crystal & symmetry & functional & wavelength of the reflectance dip [nm] & reflectivity at the dip wavelength [%] \\
\hline
InTaSe$_{2}$ & P-6m2, hexagonal & r²SCAN & 590 & 33 \\
La$_{2}$Pd$_{2}$Cu & C2/m, monoclinic & r²SCAN & 490 & 42 \\
SrLaAuZn & F-43m, cubic & r²SCAN & 700 & 55 \\
YPt2Zn3 & P6/mmm & r²SCAN & 400 & 33 \\
Pd$_{6}$Sb$_{2}$Se & P-62m, hexagonal & r²SCAN & 420 & 39 \\
LaY$_{2}$Pd$_{4}$Ga$_{2}$ & C2/m, monoclinic & r²SCAN & 420 & 37 \\
Sn$_{4}$BiSb & Pmmm, orthorhombic & r2SCAN+rVV10 & 620 & 79 \\
ScNi$_{4}$Ir & F-43m, cubic & r²SCAN & 550 & 57 \\
V$_{4}$C$_{2}$AsS & P-6m2, hexagonal & r²SCAN & 410 & 38 \\
ScPt9Sn2 & P4/mmm & r²SCAN & 700 & 54 \\
Ir$_{2}$CuAl$_{8}$ & Immm, orthorhombic & r²SCAN & 740 & 53 \\
Cs$_{3}$PdAu$_{2}$Br$_{9}$ & P-3m1, trigonal & r2SCAN+rVV10 & 520 & 10 \\
CaPdAuGe & P4/nmm, tetragonal & r²SCAN & 480 & 41 \\
MnNiIr$_{2}$ & I4/mmm, tetragonal & r²SCAN & 490 & 63 \\
MgTiPt4Zn2 & P4/mmm & r²SCAN & 550 & 49 \\
SrMgZnIn2 & I-4m2 & r²SCAN & 420 & 51 \\